DFT results

## lead aluminum sulfide PbAl2S4 [No. 66]
DFT-PBEsol results
remark: doubtful
hole mass (harmonic mean over directions): 0.738 m_e

## α-quartz germanium(IV) oxide
DFT-PBE results
remark: doubtful
hole mass (harmonic mean over directions): 4.342 m_e